Computed values

DFT-HSE06 gives the Co_B defect in zincblende BP a nearest-neighbour Co–P distance, charge state +1 of 2.13 Å, an off-center distance of the Co dopant, charge state +1 of 0.02 Å, a nearest-neighbour Co–P distance, charge state 0 of 2.11 Å, an off-center distance of the Co dopant, charge state 0 of 0.01 Å, a nearest-neighbour Co–P distance, charge state -1 of 2.11 Å and an off-center distance of the Co dopant, charge state -1 of 0.02 Å.